{"compound": "Zr2InAl", "space_group": "Cmmm", "method": "PBEsol+SOC", "N(E) within ~0.4 eV of EF [states/eV per atom]": 0.731}
{"compound": "ZnHf2", "space_group": "I4/mmm, #139", "method": "HSEsol", "calculated energy gap [eV]": 0.00}
{"compound": "RuNiSrGe2", "space_group": "I-4m2, #119", "method": "r2SCAN", "cell volume per atom [A^3/atom]": 18.6}
{"compound": "Ca2Pt2Zn", "space_group": "Immm", "method": "PET-OMAD-S (machine-learned potential)", "E_form [eV atom⁻¹]": -0.85}
{"compound": "RhTa3", "space_group": "Pm-3n, #223", "method": "r2SCAN", "N(E) within ~0.4 eV of EF [states/eV per atom]": 0.592}
{"compound": "LiYbAg2SbP", "space_group": "P-3m1", "system": "2 + 2 superlattice", "method": "MS0", "N(E) within ~0.4 eV of EF [states/eV per atom]": 0.153}
{"compound": "Cu2CdGeSe2S2", "space_group": "Fmm2", "system": "1 + 1 superlattice", "method": "PBEsol", "E_form [eV atom⁻¹]": -0.38}
{"compound": "InHg2LiSe2S2", "space_group": "C2, #5", "system": "(1,1) superlattice", "method": "TASK", "calculated energy gap [eV]": 1.63}
{"compound": "TiTaCo", "space_group": "Fmmm", "method": "LDA", "remark": "doubtful: it includes the strain energy of another functional's geometry", "E_form [eV atom⁻¹]": -0.28}
{"compound": "Al2ZnCu4Mn", "space_group": "P4/mmm, #123", "method": "PBEsol", "E_form [eV atom⁻¹]": -0.13}
{"compound": "yttrium platinum borocarbide", "space_group": "I4/mmm, #139", "experiment": "band gap = 0 eV (LuNi2B2C type, a metal, no gap)", "method": "LDA", "calculated energy gap [eV]": 0.00}
{"compound": "ordered Ta0.5Nb0.5S2", "space_group": "R3m, #160", "system": "(2,2) superlattice", "method": "r2SCAN+D3(BJ)", "density [g/cm^3]": 5.798, "mean nearest-neighbour distance [Å]": 2.468, "a [Å]": 3.345, "c-axis length [Å]": 71.32, "average distance between Ta and its 6 nearest neighbours [Å]": 2.466, "average distance between Nb and its 6 nearest neighbours [Å]": 2.470}